{"compound": "Mg2Si", "space_group": "Fm-3m", "system": "S substituting for Si, 1 in 16", "method": "r2SCAN meta-GGA", "remark": "doubtful: the moment doesn't fit the electron count, so bands are partly filled on this k-mesh", "net spin magnetic moment per cell [μ_B]": 0.507, "maximum spin magnetic moment on a single atom [μ_B]": 0.011}
{"compound": "As2Cr", "space_group": "Pnn2", "system": "neutral interstitial Cu, cell size N_atoms = 36", "method": "DFT-LDA", "remark": "doubtful: the moment doesn't fit the electron count, so bands are partly filled on this k-mesh", "net spin magnetic moment per cell [μ_B]": 0.552, "maximum spin magnetic moment on a single atom [μ_B]": 2.051}
{"compound": "CdI2", "system": "neutral missing Cd atom in a sheet, cell size N_atoms = 36", "method": "mBEEF", "net spin magnetic moment per cell [μ_B]": 2, "maximum spin magnetic moment on a single atom [μ_B]": 0.157}
{"compound": "ClF3Sn2", "space_group": "P2_13", "system": "neutral Cl self-interstitial, cell size N_atoms = 24", "method": "rMS-RPBEl", "net spin magnetic moment per cell [μ_B]": 1, "maximum spin magnetic moment on a single atom [μ_B]": 0.380}
{"compound": "Au2FePd5", "space_group": "I4/mmm", "system": "Cr-for-Fe substitution, 1 out of 4", "method": "HISS", "remark": "doubtful: the cells may be in different spin or electronic states, so their differences needn't come from the stated change", "net spin magnetic moment per cell [μ_B]": 0.756}
{"compound": "Cs2Sb2Sn", "space_group": "C2/c", "system": "neutral missing Sb atom, cell size N_atoms = 30", "method": "DFT (PBEsol)", "net spin magnetic moment per cell [μ_B]": 1, "maximum spin magnetic moment on a single atom [μ_B]": 0.097}
{"compound": "hexagonal perovskite Ba5Nb4O15", "system": "Zr-for-Nb substitution (3-fold site), 1 out of 4", "method": "DFT-LDA", "net spin magnetic moment per cell [μ_B]": 1, "maximum spin magnetic moment on a single atom [μ_B]": 0.292}
{"compound": "Se6TiV2", "system": "neutral antisite Ti on the vanadium sublattice in a sheet, cell size N_atoms = 27", "method": "WC", "remark": "doubtful", "net spin magnetic moment per cell [μ_B]": 6.027}
{"compound": "ilmenite-type ZnGeO3", "space_group": "R-3", "system": "Nb substituting for Ge, 7.14% Nb", "method": "r2SCAN meta-GGA", "net spin magnetic moment per cell [μ_B]": 0.926, "maximum spin magnetic moment on a single atom [μ_B]": 0.487}
{"compound": "Br5CdCs3", "space_group": "I4/mcm", "system": "neutral missing Cs atom (10-fold site), cell size N_atoms = 36", "method": "DFT (PBEsol)", "net spin magnetic moment per cell [μ_B]": 1, "maximum spin magnetic moment on a single atom [μ_B]": 0.194}
{"compound": "MoS3SeV", "space_group": "P3m1", "system": "W-for-vanadium substitution (next to 6 S), 1 out of 6", "method": "r2SCAN+D3(BJ)", "remark": "doubtful", "net spin magnetic moment per cell [μ_B]": 4.491}
{"compound": "rutile GeO2", "space_group": "P42/mnm", "system": "Be substituting for Ge, 1 in 8", "method": "mBEEF", "remark": "doubtful: the moment doesn't fit the electron count, so bands are partly filled on this k-mesh", "net spin magnetic moment per cell [μ_B]": 1.656, "maximum spin magnetic moment on a single atom [μ_B]": 0.197}
{"compound": "Li2MgTiO4", "space_group": "I-4m2", "system": "neutral O vacancy (6-fold site), 40-atom cell", "method": "DFT (PBEsol)", "remark": "doubtful: the moment doesn't fit the electron count, so bands are partly filled on this k-mesh", "net spin magnetic moment per cell [μ_B]": 1.111, "maximum spin magnetic moment on a single atom [μ_B]": 0.096}
{"compound": "CsF6LaPb", "space_group": "P3", "system": "neutral F self-interstitial, cell size N_atoms = 27", "method": "DFT-LDA", "remark": "doubtful", "net spin magnetic moment per cell [μ_B]": 0.000, "maximum spin magnetic moment on a single atom [μ_B]": 0.000}
{"compound": "Ni5Sc", "space_group": "P6/mmm", "system": "Al-for-Ni substitution (6-fold site), with 10% aluminum", "method": "WC", "remark": "doubtful", "net spin magnetic moment per cell [μ_B]": 0.000}
{"compound": "Al2CuLiSe4", "space_group": "I-42m", "system": "Ge-for-Al substitution, 1 out of 8", "method": "WC", "remark": "doubtful", "net spin magnetic moment per cell [μ_B]": 0.041, "maximum spin magnetic moment on a single atom [μ_B]": 0.004}